Compound	Symmetry	Case	Method	Remark	Result
MoCoIrGe	F-43m	-	PET-OMat-S (machine-learned potential)	-	isotropic shear modulus μ (Hill approximation) 56.55 GPa; VRH-averaged elastic modulus E 157.2 GPa; second-order elastic constant C11 273.6 GPa; second-order elastic constant C12 221.2 GPa; second-order elastic constant C44 93.98 GPa; Poisson's ratio ν_H in the Hill approximation 0.390
Mo2ReS4Se2	Cm, monoclinic	at 1 GPa	r2SCAN+D3(BJ)	-	N(E) within ~0.2 eV of E_F 0.552 states/eV per atom
CdTi2Mo	P4/mmm	-	r2SCAN	-	N(E) within ~0.2 eV of E_F 0.864 states/eV per atom; average electron speed at the Fermi level 3.061 10⁵ m/s
FeCoAl2	P4/mmm, tetragonal	P4/mmm order with 67% unlike pairs	PBEsol	-	N(E) within ~0.4 eV of E_F 0.769 states/eV per atom; DOS spin polarization near E_F -34.69 %; maximum local spin moment 0.521 Bohr magnetons; magnetocrystalline anisotropy energy E_MCA (positive favors an easy axis) 0.031 meV per atom; uniaxial magnetocrystalline anisotropy constant K_u (positive for easy axis) 0.443 MJ/m³; atomic orbital magnetic moment (most magnetic element) 0.044 Bohr magnetons
ordered BaCd0.5Zn0.5OS	P3m1, trigonal	-	HSE06	-	theoretical VBM–CBM gap 3.28 eV
ReMo3SSe7	Pm	-	PET-OMAD-S (machine-learned potential)	doubtful: it includes the strain energy of another functional's geometry	ΔE_f -0.61 eV atom⁻¹
TaSn2SSe5	P3m1, trigonal	-1.5% biaxial strain in the (0001) plane	r2SCAN+D3(BJ)	-	N(E) within ~0.2 eV of E_F 0.251 states/eV per atom; E_strained − E_unstrained 5.463 meV per atom; mean in-plane stress (negative in compression) -2.441 GPa
VSn3S4Te4	P3m1, trigonal	-	LDA	-	theoretical VBM–CBM gap 0.00 eV
Be2Zn3Se3Te2	R3m, rhombohedral	-	PBEsol	-	volume 22.3 Å3/atom
ordered Hf0.25Zr0.25Ti0.5SSe	C2/m, monoclinic	-	rev-vdW-DF2	-	unit-cell parameter a 24.37 Å; lattice parameter b 3.576 Å; c-axis length 6.188 Å; crystallographic density D_x 5.155 g cm⁻³; average distance from each atom to its closest neighbor 2.555 Å; conventional unit-cell parameter β 104.7 °
ScIn2Se4	R-3m, rhombohedral	-	rev-vdW-DF2	-	N(E) within ~0.2 eV of E_F 0.526 states/eV per atom
TaRhCo2	P4/mmm, tetragonal	-	PBEsol	without LO-TO splitting	top zone-centre optical mode 258 cm^-1
IrPt2Ge4	C2/m, monoclinic	-	r2SCAN	-	N(E) within ~0.2 eV of E_F 0.244 states/eV per atom
Ni3AlSi2	P4/mmm, tetragonal	at 2.5 GPa	PBEsol	-	volume 11.0 Å3/atom
HfO2	Pca21	-2.25% uniaxial strain along [001], other dimensions held	HSE06	-	average distance from each atom to its closest neighbor 2.054 Å; minimum first-shell coordination distance d_min of O 2.028 Å; longest O bond length in the first coordination shell 2.214 Å
NbTe2	Fmm2, orthorhombic	-	r2SCAN+D3(BJ)	-	N(E) within ~0.2 eV of E_F 0.924 states/eV per atom; average electron speed at the Fermi level 2.603 10⁵ m/s
C8H6F3NO	P-1	-	GW (G0W0@HSE06)	-	theoretical VBM–CBM gap 6.53 eV
Ru4Rh2NiAl7	C2/m, monoclinic	at 12 GPa	r2SCAN	-	longest Ru bond length in the first coordination shell 2.943 Å; volume strain ε_V -4.914 %
ordered AlP0.4As0.2Sb0.4	R3m, rhombohedral	R3m order with 21% unlike pairs	HSE06	-	theoretical VBM–CBM gap 0.87 eV
GeTiO3	P4mm, tetragonal	at 4 GPa	AM05	-	theoretical minimum vertical band gap 2.627 eV
Ti4AlN3	P6_3/mmc, hexagonal	+1% biaxial strain in the (10-10) plane	optPBE-vdW	-	E_strained − E_unstrained 2.773 meV per atom; mean in-plane stress (negative in compression) 4.008 GPa
rock-salt YN	Fm-3m, cubic	+1.6% biaxial strain in the (110) plane	MACE-MPA-0+D3(BJ) (machine-learned potential)	-	minimum optical phonon frequency ω_min at the Γ point (imaginary modes negative) 170.7 cm^-1
ordered Hf0.5Ti0.5O2	Pc, monoclinic	-	SevenNet-0 (machine-learned potential)	-	volume 11.0 Å3/atom
Rb2SnBr2I2	I4/mmm, tetragonal	on the lattice of Rb2GeBr2I2	HSE06	-	theoretical minimum vertical band gap 1.069 eV; hole effective mass m_h* harmonically averaged over directions 0.096 mₑ; isotropic shear modulus μ (Hill approximation) 6.87 GPa; VRH-averaged elastic modulus E 18.69 GPa; second-order elastic constant C11 59.61 GPa; second-order elastic constant C12 10.40 GPa